amorphous SiO2 with 4.1 OH/nm², tricarbonyl(trimethylenemethane)ruthenium adsorbed on a full inhibitor layer of (3-aminopropyl)triethoxysilane (bound by APTES + H* → SiC7H18NO2* + C2H6O; 1.4 per nm²), less one molecule per cell,, cell footprint 1.45 nm² / transition-state theory on optB88-vdW//r2SCAN+rVV10 (remark: not checked against measurements; one patch of a glass that a learned potential made; the slab has a lower form; with estimated vibrations) / Arrhenius activation energy of molecular desorption (250 °C): 0.87 eV / log10 of the rate constant of molecular desorption in s⁻¹ (150 °C): 7.2 / log10 of the rate constant of molecular desorption in s⁻¹ (250 °C): 9.2 / log10 of the rate constant of molecular desorption in s⁻¹ (350 °C): 10.5